the reaction Ni(cyclo[CCHCHCHCH])(CH2CHCH2)* → Ni(CH2CHCH2)* + cyclo[CCHCHCHCH]* on Al-terminated NiAl(100) | RPBE//rev-vdW-DF2 (remark: this method puts whole depositions too far uphill; an adsorbate's ring lies on the surface, and has nearly left its metal) | energy of reaction with all species adsorbed separately -0.57 eV
monoclinic HfO₂ (No. 14), Si replacing Hf paired with Mg replacing Hf (Si_Hf–Mg_Hf), spin-1/2 center with charge -1 and roughly C1 symmetry | PBEsol on HSE06 geometries (remark: this charge is never the stable one) | total net spin on hafnium atoms -0.01 electrons | total net spin on magnesium atoms 0.00 electrons | total net spin on oxygen atoms 1.01 electrons | total net spin on silicon atoms 0.00 electrons
W (7 3 4) (No. 229), vicinal to (211), no surface reconstruction | GGA-PBEsol (remark: not checked against measurements) | surface formation energy 3.87 J/m^2 [experimental value: W (bcc, Im-3m): mean surface energy 2.8 J/m²]
non-crystalline In–Ga–Zn oxide with [In]:[Ga]:[Zn] = 1:2:1, Zn atom (neighbours O at 2.05, 2.05, 2.06 and 2.37 Å; H at 1.68 Å; nearest metal Ga at 2.92 Å; 1.68 Å from the defect) at an O vacancy holding one H (charge 0; as H on metal; the missing O was bonded to 1 In, 1 Ga and 1 Zn; nearest metals Ga at 1.8 Å, Zn at 2.2 Å, In at 2.5 Å, Zn at 3.2 Å and Ga at 3.2 Å) | LAK on r²SCAN geometries (remark: a learned potential made the glass; this form is never the stable one in HSE06) | s-like net spin within the atom's PAW radius 0.010 electrons | p-projected spin density integrated over the atomic PAW sphere 0.009 electrons | d-orbital spin population in the atom's PAW sphere 0.002 electrons
substitutionally Ti-doped Zn₂SnO₄ (P₄₁₂₂) (25% of Sn sites, 3.1×10²¹ cm⁻³), neutral dopants arranged periodically, fixed undoped r2SCAN cell, without spin-orbit interaction | TASK on r²SCAN geometries (remark: not checked against measurements) | mean energy of the lowest Ti d level in the conduction band above the valence band edge 3.91 eV | bottom edge of the lowest conduction-band Ti d level, measured from the VBM 3.66 eV | upper edge of the lowest Ti d resonance inside the conduction band, referenced to the VBM 4.16 eV | occupation of the lowest Ti d level in the conduction band 0.0 % | PDOS weight on Ti of the lowest Ti-d conduction-band level 84 %
first intermediate for cleavage by aqueous F⁻ of the Ge–O bond joining Ge(OH)₃ to OGe(OH)₃ in a GeO₂ cluster model, 4 further explicit waters, etchant at 1 mol/L, associative path; at this point: adduct | ωB97M-V/SMD//B3LYP-D4 | Ge-O WBO (bond to leaving group) 0.61 | IAO partial charge of the central Ge 1.76 e | leaving-oxygen IAO charge -0.97 e | Wiberg bond index of the newly formed Ge–F bond 0.46
m-ZrO₂, Y replacing Zr paired with Y replacing Zr (Y_Zr–Y_Zr), charge -1, spin 1/2, about C1 symmetry, nucleus: O with 2 Zr at 2.02 to 2.05 Å and 1 Y at 2.28 Å, 2.81 Å from the atom with the most spin | HSE (remark: this charge is never the stable one) | isotropic ¹⁷O hyperfine constant A_iso -2.32 MHz | uniaxial hyperfine constant b of the oxygen-17 nucleus (A∥ = a + 2b) -3.57 MHz | CQ(¹⁷O) 1.09 MHz | asymmetry of the EFG tensor 0.31 | atomic spin population (Voronoi partitioning) 0.018 electrons | p-projected spin magnetization within the atom's PAW sphere 0.017 electrons
SiH₃SiHSiH₃_ad on the Si termination of tetragonal MoSi₂(112) already bearing Cl adatoms at an areal density of 8.1 nm⁻², simulation cell of 1.24 nm² in the surface plane | rev-vdW-DF2 (remark: the surface itself rearranges; the layer rearranges into a higher form than its reference, and a lower one may exist; the layer has a lower arrangement that the search missed; may include a further rebuilding of the surface) | nearest-neighbor distance from adsorbate Si to surface Si 2.38 Å | longest Si-H bond length in the adsorbate 1.50 Å | Si-Si bond length of the adsorbed species 2.36 Å
amorphous indium zinc oxide with an atomic In:Zn ratio of 1:2, Zn atom (bonded to 4 O and 1 H; to 4 O without the defect; 1.74 Å from the defect) at an O vacancy with two H 4.1 and 4.2 Å away (charge 0; as two H on metals; the missing O was bonded to 4 In; the metals nearest to the vacant site are In at 2.3 Å, In at 2.6 Å, In at 2.6 Å, In at 2.8 Å and Zn at 3.0 Å) | HSE06 on r²SCAN geometries (remark: such values missed their lab check; a learned potential made the glass) | electric quadrupole interaction constant C_Q(⁶⁷Zn) -14.0 MHz
TMS-functionalized amorphous SiO₂ with 2.1 O-TMS groups/nm² and 2.1 OH groups/nm², etch step (*O)3Si(OH) + HF(g) + H2O(g) → (*O)3SiF + H2O(g) + H2O(g) (HF replacing OH, with H2O as the proton's relay), scission of the 1.62 Å bond at the Si with starting Si-O bonds of 1.60, 1.61, 1.62 and 1.65 Å, in-plane cell area 1.45 nm² | transition-state theory on RPBE//r²SCAN+rVV10 (remark: r2SCAN+rVV10 missed its lab check on barriers; one patch of a glass that a learned potential made; one site of one small amorphous model) | log₁₀ of the surface reaction rate constant k (s⁻¹) from the adsorbed state at 25 °C -13.6 | log₁₀ of the surface reaction rate constant k (s⁻¹) from the adsorbed state at 250 °C -3.0 | log₁₀ of the surface reaction rate constant k (s⁻¹) from the adsorbed state at 600 °C 2.6
hydroxylated (001) surface of anatase TiO₂, bearing 4.7 terminal OH groups per square nanometre, reaction OH* + NH3 → NH2* + H2O (surface group's replacement), 1.28 nm² slab cell | r²SCAN+rVV10 (remark: not checked against measurements) | E_ads of the unreacted molecule (negative = bound) -0.86 eV | net reaction energy including product desorption, from separated reactants to separated products 0.80 eV | E(adsorbed products) − E(separated reactants), before desorption 0.15 eV | product desorption energy 0.64 eV
Mo₃Al intermetallic (No. 223), Y diffusion by exchange with a vacancy, substitutional on the Mo site, paired with V_Mo | PBEsol on r²SCAN geometries (remark: not checked against measurements; activation energies built on it missed their lab check) | migration energy along [010] 4.57 eV | Em (3D), upper bound 4.68 eV | E_saddle,max (solute hops) − E_min (solute–vacancy pair) 4.57 eV